DFT results

When O diffusion along the (11-21)[1-100] symmetric tilt grain boundary in hcp Ru is calculated with PBEsol (remark: the same calculation in r2SCAN missed its lab check), the segregation energy, E_seg, with respect to the most stable bulk site in Ru (negative for attraction) is -0.63 eV.
We ran r2SCAN + Landauer transport on the CsCl-type RuAl(110) / about 10 Å of melt-quenched TaN / CsCl-type RuAl(110) junction (3-sample average of small cells, stacking order bottom to top, parallel close-packed rows) (remark: this method missed its lab check on sharp joins of pure metals; a learned potential made the glass; it has moments that may be an artifact) and found that its resistance-area product is 6.12 fΩ m².
We ran transition-state theory on RPBE with r2SCAN+rVV10's prefactor on a single Au adatom at a densely packed step edge of Mo(110) (remark: the same calculation in r2SCAN+rVV10 missed its lab check on barriers) and found that its Γ_hop per path for step descent at 25 °C is 3.3e+08 s⁻¹, its Γ_hop per path for step descent at 100 °C is 1.6e+09 s⁻¹, its Γ_hop per path for step descent at 250 °C is 9.8e+09 s⁻¹ and its Γ_hop per path for step descent at 400 °C is 2.7e+10 s⁻¹.
When a C atom (bonded to 3 H and N; one of 8 alike) of intact adsorbed Zr(NMe2)4 on bare (110) face of RuAl (θ = 1.00 nm⁻²) is calculated with RPBE ΔSCF on r2SCAN+rVV10 geometries (remark: its lab check passed, but had no case like this), the BE(C 1s) relative to the Fermi edge with single-line experimental calibration is 285.44 eV.
When the ligand transfer F* + AlCl(CH3)2 → CH3* + AlFCl(CH3), which hands CH3 to a top Zr atom (originally bonded to 6 F; already with 2 CH3 in place of as many F) on beta-ZrF₄ (100) (1.54 nm² supercell) is calculated with rev-vdW-DF2//r2SCAN+rVV10 (remark: r2SCAN+rVV10 missed its lab check on barriers; a higher saddle may lie on the way; a lower path may exist; the barrier may be largely the molecule's release from another site; the saddle may be that of another motion; this method's largest rise lies between other states), the reaction barrier with respect to the adsorbed reactant is 1.86 eV, the energy of the TS referenced to the separated reactants is 0.60 eV and the reverse barrier from an intermediate is 1.01 eV.
When the O–Bi pair (neutral atoms, isolated) (lowest state found, referenced to the free atoms) is calculated with scalar-relativistic Hartree-Fock (remark: not checked against measurements; lacks spin-orbit coupling, which matters here), the pair interaction energy at an interatomic distance of 0.9 Å is 137.5 eV, the pair interaction energy at an interatomic distance of 1 Å is 87.64 eV, the pair interaction energy at an interatomic distance of 1.1 Å is 55.71 eV, the pair interaction energy at an interatomic distance of 1.2 Å is 33.81 eV, the pair interaction energy at an interatomic distance of 1.3 Å is 19.77 eV and the pair interaction energy at an interatomic distance of 1.4 Å is 11.03 eV.
We ran RPBE on off-center O_Rh in AlRh (Pm3̄m) (remark: not checked against measurements) and found that its relative formation energy of O (most stable site = 0) under extreme Rh-rich conditions, at which a native defect forms at no energy cost is 0.00 eV, its relative formation energy of O (most stable site = 0) under extreme Al-rich conditions, at which a native defect forms at no energy cost is 0.00 eV and its E_f − E_f,min for O sites at mid-range chemical potentials is 0.00 eV.
When (Ga, Nb) co-doped monoclinic HfO₂ (P21/c) with 12.5% Ga and 12.5% Nb on the cation sites (σ = 0, single SQS configuration, Hf₂₄Ga₄Nb₄O₆₄) is calculated with HSE06, the mean static dielectric constant at fixed strain is 19.4, the minimum principal value of the static relative permittivity tensor at fixed strain is 16.2, the intermediate principal static dielectric constant at constant strain is 20.0 and the highest principal component of the static clamped-strain permittivity is 21.9.